magnesium cadmium telluride (MgCdTe2) (space group P-4m2) was studied in AFQMC on cohesion (against r²SCAN+rVV10), where its auxiliary-field quantum Monte Carlo correction to the cohesive energy equals -0.13 eV/atom.
dolomite-type BaTi(BO3)2 (space group R-3) was studied in AFQMC on cohesion (against r²SCAN), where its auxiliary-field quantum Monte Carlo correction to the cohesive energy equals -0.13 eV/atom.